DFT results

r²SCAN gives a substitutional Au impurity at the Si site in beta-Si$_3$N$_4$ (total spin moment of 0 μB in the -1 charge state and 1 μB in the -2 charge state, with a metastable structure in the -1 charge state) a mass-weighted structural difference ΔQ = (Σ m$_i$ ΔR_i²)^½ between charge states -1 and -2 of 2.16 amu^½ Å and a maximum ionic displacement between the -1 and -2 charge states of 0.16 angstrom.
HSE06 gives a substitutional Na impurity at the Hf site in monoclinic HfO$_2$ (#14) (spin magnetic moments of 3 and 2 μB in charge states +2 and +1, respectively) (remark: the spin is unsure; the same atoms are lower as another defect) a mass-weighted structural difference ΔQ = (Σ m$_i$ ΔR_i²)^½ between charge states +2 and +1 of 3.37 amu^½ Å and a maximum ionic displacement between the +2 and +1 charge states of 0.20 angstrom.
HISS gives Se on Si's site next to interstitial O in diamond cubic Si (Fd-3m) (net spin 0 μB at charge +2 and 1 μB at charge +1) a mass-weighted structural difference ΔQ = (Σ m$_i$ ΔR_i²)^½ between charge states +2 and +1 of 2.06 amu^½ Å and a maximum ionic displacement between the +2 and +1 charge states of 0.23 angstrom.
r²SCAN gives Sc on Ga's site next to a vacancy of Ga in wurtzite GaN (P63mc) (net spin 3 μB at charge 0 and 2 μB at charge -1) (remark: the spin is unsure) a mass-weighted structural difference ΔQ = (Σ m$_i$ ΔR_i²)^½ between charge states 0 and -1 of 1.56 amu^½ Å and a maximum ionic displacement between the 0 and -1 charge states of 0.10 angstrom.
HSE06 predicts that a substitutional Ir impurity at the Si site in alpha-quartz SiO$_2$ (total spin moment of 0 μB in the +1 charge state and 1 μB in the 0 charge state, with a metastable structure in the 0 charge state) has a mass-weighted structural difference ΔQ = (Σ m$_i$ ΔR_i²)^½ between charge states +1 and 0 of 4.09 amu^½ Å and a maximum ionic displacement between the +1 and 0 charge states of 0.34 angstrom.
HISS gives the O vacancy in beta-Ga$_2$O$_3$ (#12) (oxygen site having 3 gallium neighbours, mean distance 1.91 Å, excess of spin-up over spin-down worth 0 μB at charge +2 and 1 μB at charge +1, charge +2 relaxed to a metastable form) (remark: one charge is never the lowest (negative U)) a mass-weighted structural difference ΔQ = (Σ m$_i$ ΔR_i²)^½ between charge states +2 and +1 of 8.01 amu^½ Å and a maximum ionic displacement between the +2 and +1 charge states of 0.90 angstrom.
DD-r²SCAN gives an interstitial W atom in 4H-SiC (spin magnetic moments of 0 and 1 μB in charge states +4 and +3, respectively) (remark: an unsure charge correction) a mass-weighted structural difference ΔQ = (Σ m$_i$ ΔR_i²)^½ between charge states +4 and +3 of 2.45 amu^½ Å and a maximum ionic displacement between the +4 and +3 charge states of 0.16 angstrom.